Calculated properties

BEEF-vdW on rev-vdW-DF2 geometries run on clean Ti(0001) single-crystal surface, ordered monolayer of the phosphonic acid C12H27O3P (R-PO(OH)2 → RPO3H* + ½ H2, R = dodecyl), 3.85 molecules/nm², 2 per cell (remark: not checked against measurements; r2SCAN+rVV10's magnetism here may be an artefact) finished: bare-surface work function Φ0 = 4.53 eV